1. LiZn13 (Fm-3c, cubic): r2SCAN meta-GGA modulus of rigidity 52.7 GPa, Young's modulus E 130 GPa, Poisson's ratio 0.23, crystal density 6.54 g/cm^3, bulk modulus B 80.6 GPa, universal anisotropy index (5G_V/GR + KV/KR − 6) 0.28
2. NaCo2As3O10 (P-1, triclinic): r2SCAN+U modulus of rigidity 35.3 GPa, Young's modulus E 91.0 GPa, Poisson's ratio 0.29, crystal density 4.37 g/cm^3, bulk modulus B 68.9 GPa, universal anisotropy index (5G_V/GR + KV/KR − 6) 0.68
3. Sr3FeRuO7 (I4mm): r2SCAN+U modulus of rigidity 69.6 GPa, Young's modulus E 176 GPa, Poisson's ratio 0.27, crystal density 5.59 g/cm^3, bulk modulus B 121 GPa, universal anisotropy index (5G_V/GR + KV/KR − 6) 0.26
4. Zr2MoZn (P4/mmm, tetragonal): r2SCAN meta-GGA modulus of rigidity 33.4 GPa, Young's modulus E 91.9 GPa, Poisson's ratio 0.38, crystal density 7.66 g/cm^3, bulk modulus B 121 GPa, universal anisotropy index (5G_V/GR + KV/KR − 6) 1.3
5. Nb6Si5 (Ibam, orthorhombic): r2SCAN meta-GGA modulus of rigidity 116 GPa, Young's modulus E 290 GPa, Poisson's ratio 0.25, crystal density 6.71 g/cm^3, bulk modulus B 196 GPa, universal anisotropy index (5G_V/GR + KV/KR − 6) 0.10
6. Sr8AsN4 (C2/m, monoclinic): r2SCAN+rVV10 modulus of rigidity 15.9 GPa, Young's modulus E 41.5 GPa, Poisson's ratio 0.30, crystal density 3.73 g/cm^3, bulk modulus B 34.1 GPa, universal anisotropy index (5G_V/GR + KV/KR − 6) 1.7
7. Ca2NiGe (R3m): r2SCAN+rVV10 modulus of rigidity 14.5 GPa, Young's modulus E 37.9 GPa, Poisson's ratio 0.31, crystal density 3.27 g/cm^3, bulk modulus B 29.3 GPa, universal anisotropy index (5G_V/GR + KV/KR − 6) 3.6
8. Ti5Ru4Rh (P4/mmm): r2SCAN meta-GGA modulus of rigidity 106 GPa, Young's modulus E 274 GPa, Poisson's ratio 0.30, crystal density 8.57 g/cm^3, bulk modulus B 226 GPa, universal anisotropy index (5G_V/GR + KV/KR − 6) 0.24
9. Y6Pt13Al4 (Im-3m, cubic): r2SCAN meta-GGA modulus of rigidity 62.8 GPa, Young's modulus E 166 GPa, Poisson's ratio 0.32, crystal density 12.4 g/cm^3, bulk modulus B 157 GPa, universal anisotropy index (5G_V/GR + KV/KR − 6) 0.37
10. Zn13Al3 (Amm2, orthorhombic): r2SCAN meta-GGA modulus of rigidity 12.2 GPa, Young's modulus E 35.0 GPa, Poisson's ratio 0.43, crystal density 6.53 g/cm^3, bulk modulus B 78.9 GPa, universal anisotropy index (5G_V/GR + KV/KR − 6) 5.2
11. LaInGa (P3m1, trigonal): r2SCAN meta-GGA modulus of rigidity 44.1 GPa, Young's modulus E 106 GPa, Poisson's ratio 0.21, crystal density 6.64 g/cm^3, bulk modulus B 58.6 GPa, universal anisotropy index (5G_V/GR + KV/KR − 6) 0.45
12. Mg7In3 (C2/m, monoclinic): r2SCAN meta-GGA modulus of rigidity 22.0 GPa, Young's modulus E 56.7 GPa, Poisson's ratio 0.29, crystal density 3.82 g/cm^3, bulk modulus B 45.1 GPa, universal anisotropy index (5G_V/GR + KV/KR − 6) 0.02
13. Hf4CuSi3 (Pmm2, orthorhombic): r2SCAN meta-GGA modulus of rigidity 94.1 GPa, Young's modulus E 235 GPa, Poisson's ratio 0.25, crystal density 10.5 g/cm^3, bulk modulus B 156 GPa, universal anisotropy index (5G_V/GR + KV/KR − 6) 0.58
14. MnTiO3-II: r2SCAN+U modulus of rigidity 75.6 GPa, Young's modulus E 198 GPa, Poisson's ratio 0.31, crystal density 4.65 g/cm^3, bulk modulus B 169 GPa, universal anisotropy index (5G_V/GR + KV/KR − 6) 0.36; vs experiment: density 4.68 g/cm³ (LiNbO3 structure (MnTiO3-II)), bulk modulus 158 GPa (LiNbO3 type, MnTiO3 II)
15. Ni2Pd13 (P-1): r2SCAN meta-GGA modulus of rigidity 57.7 GPa, Young's modulus E 156 GPa, Poisson's ratio 0.36, crystal density 11.4 g/cm^3, bulk modulus B 181 GPa, universal anisotropy index (5G_V/GR + KV/KR − 6) 0.87
16. Sc2TiAl9 (P4/mmm, tetragonal): r2SCAN meta-GGA modulus of rigidity 78.3 GPa, Young's modulus E 186 GPa, Poisson's ratio 0.19, crystal density 3.19 g/cm^3, bulk modulus B 101 GPa, universal anisotropy index (5G_V/GR + KV/KR − 6) 0.00
17. SrMgPt2Zn2 (P-3m1, trigonal): r2SCAN meta-GGA modulus of rigidity 29.3 GPa, Young's modulus E 78.2 GPa, Poisson's ratio 0.33, crystal density 8.82 g/cm^3, bulk modulus B 74.1 GPa, universal anisotropy index (5G_V/GR + KV/KR − 6) 0.40
18. TaF5 (C2/m): r2SCAN+rVV10 modulus of rigidity 17.2 GPa, Young's modulus E 40.0 GPa, Poisson's ratio 0.16, crystal density 5.77 g/cm^3, bulk modulus B 19.5 GPa, universal anisotropy index (5G_V/GR + KV/KR − 6) 0.28; vs experiment: density 5 g/cm³
19. Zr2AuGe2 (P4/mbm, tetragonal): r2SCAN meta-GGA modulus of rigidity 60.5 GPa, Young's modulus E 158 GPa, Poisson's ratio 0.31, crystal density 9.47 g/cm^3, bulk modulus B 137 GPa, universal anisotropy index (5G_V/GR + KV/KR − 6) 1.4
20. TiZn3 (P6_3/mmc, hexagonal): r2SCAN meta-GGA modulus of rigidity 49.8 GPa, Young's modulus E 131 GPa, Poisson's ratio 0.31, crystal density 7.03 g/cm^3, bulk modulus B 115 GPa, universal anisotropy index (5G_V/GR + KV/KR − 6) 0.41
21. Ca3V5O12 (C2/c, monoclinic): r2SCAN+U modulus of rigidity 62.3 GPa, Young's modulus E 162 GPa, Poisson's ratio 0.30, crystal density 3.93 g/cm^3, bulk modulus B 134 GPa, universal anisotropy index (5G_V/GR + KV/KR − 6) 0.15
22. Mg2HfO4 (C2/m, monoclinic): r2SCAN meta-GGA modulus of rigidity 64.9 GPa, Young's modulus E 169 GPa, Poisson's ratio 0.30, crystal density 5.42 g/cm^3, bulk modulus B 141 GPa, universal anisotropy index (5G_V/GR + KV/KR − 6) 1.3
23. SrCoNiSi2 (I-4m2): r2SCAN meta-GGA modulus of rigidity 59.5 GPa, Young's modulus E 140 GPa, Poisson's ratio 0.18, crystal density 5.19 g/cm^3, bulk modulus B 65.7 GPa, universal anisotropy index (5G_V/GR + KV/KR − 6) 1.4
24. FeRuP2 (Pmc21): r2SCAN meta-GGA modulus of rigidity 118 GPa, Young's modulus E 295 GPa, Poisson's ratio 0.25, crystal density 7.34 g/cm^3, bulk modulus B 188 GPa, universal anisotropy index (5G_V/GR + KV/KR − 6) 0.35